Simulation summary

At the DFT-PBEsol level, a neutral vacancy on the Ge sublattice (V_Ge) (4-fold site) in Ge₂TeS₂ (Cc) (30-site supercell, all Δμ = 0 relative to the elemental phases) shows a formation enthalpy of 1.03 eV.
At the optB88-vdW level, a neutral Se vacancy in Pb4SSeTe2 (R-3m) (32-atom cell, from the pure elements) (remark: doubtful: it includes the strain energy of another functional's geometry) shows a formation enthalpy of 2.36 eV.
According to hybrid DFT (HSE06), the neutral La self-interstitial (Laᵢ) in La₆ZrO₁₂ (R3̄) (38-site supercell, all Δμ = 0 relative to the elemental phases) (remark: doubtful: it includes the strain energy of another functional's geometry) has a formation enthalpy of -10.18 eV.
According to r2SCAN+SOC, neutral antisite Nb on the Sb sublattice (Nb_Sb) in GeNb₂SiSb₂ (P4̄m2) (24-site supercell, all Δμ = 0 relative to the elemental phases) has a formation enthalpy of 2.44 eV.
At the DFT-PBEsol level, a neutral vacancy on the Rh sublattice (V_Rh) (site 3 of 3) in La₂Rh₄InSn₃ (P4̄m2) (30-site supercell, all Δμ = 0 relative to the elemental phases) shows a formation enthalpy of 0.91 eV.
At the hybrid DFT (HSE06) level, a neutral vacancy on the Ga sublattice (V_Ga) (site 1 of 3) in Mg₆Ga₅Al (Immm) (36-site supercell, all Δμ = 0 relative to the elemental phases) (remark: doubtful: it includes the strain energy of another functional's geometry) shows a formation enthalpy of 0.70 eV.
At the DFT (r2SCAN) level, a neutral W vacancy in YWN3 (Cmcm) (30-atom cell, from the pure elements) shows a formation enthalpy of 12.63 eV.
At the MS-PBEl level, a neutral vacancy on the Se sublattice (V_Se) in Li₂RaGeSe₄ (I4̄2m) (32-site supercell, all Δμ = 0 relative to the elemental phases) (remark: doubtful: it includes the strain energy of another functional's geometry) shows a formation enthalpy of 1.92 eV.
According to WC, neutral antisite Sb on the Se sublattice (Sb_Se) (site 2 of 2) in In₄SbSe₃ (I4/mmm) (32-site supercell, all Δμ = 0 relative to the elemental phases) (remark: doubtful: it includes the strain energy of another functional's geometry) has a formation enthalpy of 0.94 eV.
According to rVV10, a neutral vacancy on the Se sublattice (v_Se) (site 2 of 4) in WVS₂Se₂ (P1) (24-site supercell, all Δμ = 0 relative to the elemental phases) has a formation enthalpy of 2.35 eV.
According to DFT-PBEsol, a neutral vacancy on the Al sublattice (V_Al) (next to 13 Cu and 1 Ru) in RuCu₈Al₃ (P3m1) (48-site supercell, all Δμ = 0 relative to the elemental phases) has a formation enthalpy of 2.11 eV.
At the PET-MAD-S 1.6 (machine-learned potential) level, the neutral Al self-interstitial (Alᵢ) in Ag₅Al (P4/mmm) (supercell size: 24 atoms, chemical potential limit: Ag-rich) shows a formation enthalpy of 2.59 eV.
According to DFT (LDA), a neutral vacancy on the Te sublattice (V_Te) (site 3 of 3) in Hg₄ZnSe₂Te₃ (Cm) (30-site supercell, all Δμ = 0 relative to the elemental phases) (remark: doubtful: it includes the strain energy of another functional's geometry) has a formation enthalpy of 2.02 eV.
At the MS1 level, a neutral vacancy on the Sb sublattice (V_Sb) (site 1 of 5) in In₇P₂Sb₅ (Cm) (42-site supercell, all Δμ = 0 relative to the elemental phases) (remark: doubtful: it includes the strain energy of another functional's geometry) shows a formation enthalpy of 2.03 eV.
According to MACE-MPA-0 (machine-learned potential), a neutral vacancy on the Se sublattice (V_Se) (next to 3 Cr) in Cr₃GaTiSe₈ (R3m) (26-site supercell, all Δμ = 0 relative to the elemental phases) has a formation enthalpy of 1.97 eV.
According to GAM, a neutral vacancy on the Co sublattice (V_Co) (next to 5 Fe and 3 Ge) in Fe₂Co₃Ge (P3̄m1) (36-site supercell, all Δμ = 0 relative to the elemental phases) (remark: doubtful: it includes the strain energy of another functional's geometry) has a formation enthalpy of 1.93 eV.